According to r²SCAN+rVV10 with HSE06 band edges, PtO$_2$(110)/cubic ZnS(110) has a valence offset (film less substrate) of 0.52 eV and a conduction offset (film less substrate) of -0.77 eV.